Simulation summary

Crystal, Space group, Theory, Result
SrCoCmSbO6, Cm, r2SCAN+U, hull distance 8 meV/atom; density 8.03 g/cc; total magnetic moment 0.00 μB per formula unit; spin-orbit-corrected formation energy per atom -2.473 eV/atom
C₆H₇N₃O, C2/c, r2SCAN+rVV10, hull distance 228 meV/atom; atomisation energy per atom 4.82 eV/atom; density 1.55 g/cc